La5RuPb3 (P63/mcm) by r²SCAN (remark: the magnetic order is undecided) -> maximum local magnetic moment 0.12 μB, saturation magnetization 0.02 T, magnitude of the spin polarisation P at the Fermi energy 5 %, E(lowest non-FM order) − E(FM) 0.4 meV per magnetic atom